At the DFT-HSE06 level, a hafnium-for-aluminum substitution neighboring a calcium-for-lanthanum substitution in rhombohedral perovskite LaAlO3 (ground-state configuration in each charge state) (remark: rough, as the host's stress is far from linear; depends on the cell's size; not checked against measurements) shows a pressure coefficient of the transition level's height above the valence band (+1/0) of -6 meV/GPa and a pressure coefficient of the transition level's depth below the conduction band (+1/0) of -3 meV/GPa. According to HSEsol, interstitial potassium neighboring a boron-for-silicon substitution in quartz (SiO2) [P3_221, #154] (ground-state configuration in each charge state) (remark: depends on the cell's size; not checked against measurements) has a pressure coefficient of the transition level's height above the valence band (+1/0) of -67 meV/GPa and a pressure coefficient of the transition level's depth below the conduction band (+1/0) of 171 meV/GPa.